compound & symmetry & theory & energy offset between the first and second valence bands [eV] \\
\hline
KNaAgP & P21/m & r2SCAN+rVV10 & 0.08 \\
Bi$_{3}$AsS$_{6}$ & Cmc2$_{1}$ & r2SCAN+rVV10 & 0.08 \\